## SiMe3(NEt2) adsorbed on hydroxylated monoclinic HfO2(-111), with 2.3 terminal OH and 2.3 bridging OH per nm², 0.76 intact molecules per nm²
r²SCAN+rVV10 results
shortest H(adsorbate)-Hf(surface) bond length: 2.56 angstrom
d<sub>min</sub>(H···N) for O-H···N hydrogen bonds donated by the surface: 1.95 angstrom
largest Δr(Si–N) upon adsorption: 0.025 angstrom
largest Δr(C–H) upon adsorption: 0.015 angstrom
largest Δr(Si–C) upon adsorption: -0.013 angstrom